Simulation summary

Q: What does HSE06 (on a learned potential's structures, which DFT didn't relax again where its forces were small, with any size correction from that potential's own relaxations, and in HSE06's lattice) give for Rb2Zn3Se4 (Ibam, orthorhombic) (ion: Zn, by: vacancy, directions: 1)?
A: The Em(V_Zn) along the lowest-barrier path (HSE06) is 0.43 eV.

Task: estimate the HSE06 (on a learned potential's structures, which DFT didn't relax again where its forces were small, with any size correction from that potential's own relaxations, and in HSE06's lattice) result for K2Zn3Se4 (Ibam, orthorhombic) (ion: Zn, by: vacancy, directions: 1).
Answer: Em(V_Zn) along the lowest-barrier path (HSE06) 0.45 eV

Task: estimate the HSE06 (on a learned potential's structures, which DFT didn't relax again where its forces were small, with any size correction from that potential's own relaxations, and in HSE06's lattice) result for Rb2Zn2BeSe4 (Ibam, orthorhombic) (ion: Zn, by: vacancy, directions: 1).
Answer: Em(V_Zn) along the lowest-barrier path (HSE06) 0.43 eV